{"compound": "Ta-W compound TaW2", "space_group": "#227", "method": "MS2", "average DOS within approximately ±0.4 eV of the Fermi level [states/eV per atom]": 0.900}